Calculated properties

Bi6O16P2Ti (C2); r2SCAN (remark: signs depend on the cell's orientation); electronic contribution to the Pockels coefficient r22: -0.25 pm/V; electronic contribution to the Pockels coefficient r32: -0.07 pm/V; electronic contribution to the Pockels coefficient r43: -0.07 pm/V; electronic contribution to the Pockels coefficient r61: -0.33 pm/V; electronic contribution to the Pockels coefficient r12: -0.34 pm/V; electronic contribution to the Pockels coefficient r63: 0.05 pm/V
CMn3 (Pnma); r2SCAN; mean onsite force constant of the manganese atoms: 171 N/m; mean onsite force constant of the carbon atoms: 144 N/m
Gd2O7Si2 (P-1); HSE06; high-frequency dielectric constant: 3.25; index of refraction: 1.80; optical birefringence: 0.036; electronic zero-frequency reflectivity R(0): 0.082; optical polarizability: 13.9 Å³ per formula unit
SrBiF5 (C2/c), holes; r²SCAN with spin–orbit coupling; 300 K Seebeck coefficient when doped to 1e+18 carriers per cubic centimeter: 635 μV K⁻¹; 300 K Seebeck coefficient when doped to 1e+19 carriers per cubic centimeter: 437 μV K⁻¹; 300 K Seebeck coefficient when doped to 1e+20 carriers per cubic centimeter: 239 μV K⁻¹; 300 K Seebeck coefficient when doped to 1e+21 carriers per cubic centimeter: 59 μV K⁻¹
BiSbTe3 (P2_1/m); r²SCAN with spin–orbit coupling (remark: The undoped crystal's own electrons and holes change the coefficient by 10 μV/K or more up to 10¹⁸ per cm³ at 300 K, up to 10²⁰ at 600 K and up to 10²⁰ at 900 K, and the second set's often at heavier doping and lower temperature too. Those values, of which some even have their sign reversed, hang on the gap, and on giving electrons and holes the same relaxation time. r2SCAN usually makes a gap too narrow. HSE06 gives these bands a gap of 0.33 eV); intrinsic carrier conc. (T = 300 K): 4.2e+17 per cm³; intrinsic carrier conc. (T = 600 K): 1.3e+19 per cm³; intrinsic carrier conc. (T = 900 K): 5.5e+19 per cm³
MgIn2Se2S2 (R-3m), holes; r²SCAN with spin–orbit coupling; 600 K Seebeck coefficient when doped to 1e+18 carriers per cubic centimeter: 777 μV K⁻¹; 600 K Seebeck coefficient when doped to 1e+19 carriers per cubic centimeter: 579 μV K⁻¹; 600 K Seebeck coefficient when doped to 1e+20 carriers per cubic centimeter: 381 μV K⁻¹; 600 K Seebeck coefficient when doped to 1e+21 carriers per cubic centimeter: 184 μV K⁻¹
ZrPtSi (Pnma); HSE06 with spin–orbit coupling; intrinsic c-axis conductivity per unit relaxation time (σ_c/τ) at T = 300 K: 15 ×10¹⁸ per Ω m s; intrinsic c-axis conductivity per unit relaxation time (σ_c/τ) at T = 600 K: 22 ×10¹⁸ per Ω m s; intrinsic c-axis conductivity per unit relaxation time (σ_c/τ) at T = 900 K: 29 ×10¹⁸ per Ω m s
GeSi3Ti2 (Pmmn); r2SCAN; ρ(300 K): 19.0 micro-ohm cm